* Rh3W [No. 194]: GGA-PBEsol maximum-to-minimum directional resistivity ratio 1.21, phonon-limited resistivity along the most conductive direction at 300 K 16.79 μΩ cm, 300 K nanowire resistivity for a square cross section 8 nm on a side 22.7 μΩ cm, Drude transport lifetime τtr at T = 300 K 12.4 fs, ħω_p (PBEsol) 4.56 eV, Ziman resistivity ρe-ph at T = 77 K 2.30 μΩ cm